DFT results

Calculations on amorphous Sb11Ge10Se79 with r2SCAN+rVV10 (remark: a learned potential made the glass) yield an average Ge Born effective charge Z* of 2.42 e, an average Sb Born effective charge Z* of 2.69 e and an average Se Born effective charge Z* of -0.66 e.